Simulation summary

## Zr4SSe6Te in Pm
DFT (LDA) results
remark: doubtful: it includes the strain energy of another functional's geometry
E_f: -1.19 eV per atom

## WMoS2Se2, two-dimensional (2D) nanosheet, uniaxially strained by +0.8% along a shortest lattice vector
DFT-HSE06 results
calculated minimum direct band gap: 1.974 eV

## CdMnTe2 in Cm, +1.5% uniaxial strain parallel to [100]
DFT-PBE results
electron effective mass m*: 0.15 m_e

## ReSSe in R3m
DFT (LDA) results
average DOS within approximately ±0.2 eV of the Fermi level: 0.650 states/eV per atom
avg. Fermi velocity vF: 3.679 10⁵ m/s

## CdHf3O4H6 in Fm-3m, at a pressure of 12 GPa
DFT-PBEsol results
mean atomic volume: 9.1 Å3/atom

## Co6Pd in P-3m1, -1.5% biaxial strain in the (0001) plane
PET-OMat-S (machine-learned potential) results
elastic strain energy: 6.359 meV/atom
average in-plane stress (σxx + σyy)/2 (tensile > 0): -5.960 GPa

## W3Mo in P2/m, +3% shear strain between [001] and [010]
DFT-PBEsol results
calculated E_gap: 0.00 eV

## Pb2ZrSnO6 in Pmm2, +1.5% uniaxial strain along [100]
DFT-PBE results
mean atomic volume: 14.7 Å3/atom

## CrFeB2 in I41md, +2% uniaxial strain parallel to [110]
SevenNet-l3i5 (machine-learned potential) results
elastic strain energy: 3.509 meV/atom
applied uniaxial stress (σ > 0 for tension): 6.630 GPa

## antimonselite (Sb2Se3)
HSE06@PBE results
calculated E_gap: 1.39 eV
experimental value: band gap = 1.2 eV (300 K)

## Ga3AlO6 in Cm
GLLB-SC results
remark: doubtful
orientationally averaged effective hole mass (harmonic average): 3.992 m_e

## WMoO6 in P4cc, -1.5% uniaxial strain parallel to [001]
DFT-PBEsol results
average transverse strain: 0.246 %

## Fe2CoNi in P4/mmm, +1% axial strain along [001] at fixed cross-section
LAK results
average DOS within approximately ±0.2 eV of the Fermi level: 0.895 states/eV per atom
avg. Fermi velocity vF: 3.357 10⁵ m/s
degree of spin polarisation around EF: -70.58 %
largest single-site spin moment (m_max): 3.058 Bohr magnetons

## AgCuGa2Se4 in I-4, at a pressure of 3 GPa
mBJ results
calculated E_gap: 1.20 eV

## Fe5Co2Pd2Ni in Amm2, -2% uniaxial strain parallel to [100]
DFT-PBEsol results
net spin moment: 1.83 μ_B/atom

## BaSrZr2O6 in Pmm2
RPBE results
orientationally averaged effective hole mass (harmonic average): 1.389 m_e